{"compound": "am-InGaZnO4", "system": "In atom (bonded to 5 O; to 4 O without the defect; 3.04 Å from the defect) at an O vacancy holding one H (charge +1; as H on metal; the missing O was bonded to 2 In and 1 Ga; nearest metals Ga at 1.8 Å, In at 2.2 Å, In at 3.0 Å, Ga at 3.7 Å and Ga at 3.7 Å)", "method": "r2SCAN", "remark": "such values missed their lab check, which had only other elements; a learned potential made the glass", "¹¹⁵In C_Q [MHz]": 262, "quadrupolar asymmetry": 0.45}